According to r2SCAN+U+rVV10, triclinic CoI$_7$TiY (#2) (remark: the magnetic order is undecided) has a net magnetization of 0.0 Bohr magnetons per atom.
At the HSEsol level, half-Heusler NiSbY shows a calculated energy gap of 0.5 eV.